Calculated properties

According to LAK, tetragonal Li<sub>2</sub>EuGeS<sub>4</sub> (#121) has a spin moment of Eu of 6.89 μB.
According to PBE+D3, orthorhombic EuCdGeSe<sub>4</sub> (#40) has a spin moment of Eu of 6.76 μB.
According to r2SCAN+rVV10, hexagonal EuIn<sub>2</sub>As<sub>2</sub> (#194) has a spin moment of Eu of 6.85 μB.
According to vdW-DF2, KEuSiS4 (P21) has a spin moment of Eu of 6.42 μB.
At the AM05 level, perovskite EuMnO<sub>3</sub> shows a spin moment of Eu of 6.25 μB and a spin moment of Mn of 2.60 μB.
According to vdW-DF-cx, orthorhombic EuF<sub>3</sub> has a spin moment of Eu of 5.94 μB.
According to r2SCAN+D3, EuIr2Si2 (I4/mmm) has a spin moment of Eu of 6.66 μB.
According to revPBE, orthorhombic Eu<sub>3</sub>In<sub>2</sub>P<sub>4</sub> (#58) has a spin moment of Eu of 6.77 μB.
According to r2SCAN+rVV10, trigonal EuZn<sub>2</sub>P<sub>2</sub> (#164) has a spin moment of Eu of 6.78 μB.
At the r2SCAN+D3 level, EuVO4 (I41/amd) shows a spin moment of Eu of 5.93 μB.
At the HSEsol level, cubic EuF<sub>2</sub> shows a spin moment of Eu of 6.80 μB.
At the r2SCAN0 level, orthorhombic LiEuPSe<sub>4</sub> (#40) shows a spin moment of Eu of 6.94 μB.
According to r2SCAN+rVV10, monoclinic Eu<sub>2</sub>O<sub>2</sub>(SO<sub>4</sub>) (#15) has a spin moment of Eu of 5.97 μB and a spin moment of O of 0.15 μB.
According to r2SCAN+D4, K2EuSiSe5 (P21/c) has a spin moment of Eu of 6.84 μB.
According to revPBE, orthorhombic Eu<sub>3</sub>Sb<sub>4</sub>S<sub>9</sub> (#62) (remark: it relaxed far from the starting structure) has a spin moment of Eu of 6.76 μB.
According to AM05, cubic Eu (#229) has a spin moment of Eu of 7.02 μB. Experiment gives Eu (bcc, Im-3m) an ordered moment of 5.9 μB (for Eu, neutron diffraction).